Computed values

Task: estimate the r2SCAN result for Al on the Zn site (AlZn) in Mg$_3$Pt$_3$Zn$_2$ intermetallic (#193) (1/8 substitution) (remark: doubtful).
Answer: ΔE$_{sub}$ -0.7 eV

Task: estimate the r²SCAN+SOC result for Mg substituting for In in PtIn2 (Fm-3m) (1 in 16).
Answer: ΔE$_{sub}$ -0.3 eV

Q: What does PET-MAD-S 1.6 (machine-learned potential) give for Ge substituting for Bi in YSc2CBi (P2/m) (1 in 6)?
A: The ΔE$_{sub}$ is -0.3 eV.

Task: estimate the AM05 result for Cd on the Tl site (CdTl) in BiSSeTl (#160) (1/7 substitution) (remark: doubtful: it includes the strain energy of another functional's geometry).
Answer: ΔE$_{sub}$ 1.1 eV

Task: estimate the PBEsol result for Sb substituting for Ge in A15 V3Ge (Pm-3n) (1 in 8).
Answer: ΔE$_{sub}$ 0.6 eV

Q: What does r2SCAN give for Mo on the Ge site (MoGe) in Hf$_3$Ge$_2$ (hafnium germanide) (#127) (1/12 substitution)?
A: The ΔE$_{sub}$ is 3.1 eV.

Q: What does PBEsol give for Br substituting for S (site 2 of 2) in Y6As2PS3 (P-1) (1 in 9)?
A: The ΔE$_{sub}$ is 1.8 eV.

Q: What does r²SCAN+rVV10 give for Ge on the Si site (GeSi) in O$_4$SiZr (#141) (1/6 substitution)?
A: The ΔE$_{sub}$ is 4.0 eV.

Task: estimate the optB88-vdW result for Ca substituting for La in La2CuAl6Si4 (R-3m) (1 in 8).
Answer: ΔE$_{sub}$ 0.4 eV

Task: estimate the r2SCAN result for Mn on the Ta site (Mn$_{Ta}$) in C15 TaV$_2$ (1/8 substitution).
Answer: ΔE$_{sub}$ 0.7 eV

Task: estimate the HSE06 result for Ga on the Zn site (GaZn) (site 4 of 4) in ordered ZnS$_{0.25}$Te$_{0.75}$ (#156) (1/16 substitution) (remark: doubtful: it includes the strain energy of another functional's geometry).
Answer: ΔE$_{sub}$ 1.4 eV

Q: What does r²SCAN+D3(BJ)+SOC give for Sc on the Ti site (ScTi) in ordered Hf$_{0.75}$Ti$_{0.25}$Al$_2$ (#160) (1/4 substitution) (remark: doubtful: it includes the strain energy of another functional's geometry)?
A: The ΔE$_{sub}$ is -0.4 eV.

Q: What does PET-MAD-S 1.6 (machine-learned potential) give for Al on the Si site (AlSi) in Y$_2$Cu$_3$Si (yttrium copper silicide) (#25) (1/4 substitution)?
A: The ΔE$_{sub}$ is 0.7 eV.

Q: What does PET-OMat-S (machine-learned potential) give for Ti on the Sn site (TiSn) in NiAs-type CuSn (1/16 substitution)?
A: The ΔE$_{sub}$ is 0.6 eV.

Q: What does HSE06 give for Bi on the Hg site (BiHg) in CHgN$_2$ (#14) (1/8 substitution) (remark: doubtful: it includes the strain energy of another functional's geometry)?
A: The ΔE$_{sub}$ is 0.7 eV.

Task: estimate the PBEsol result for Cl on the I site (ClI) (3-fold site) in CI$_{12}$Zr$_6$ (#148) (1/24 substitution).
Answer: ΔE$_{sub}$ -0.8 eV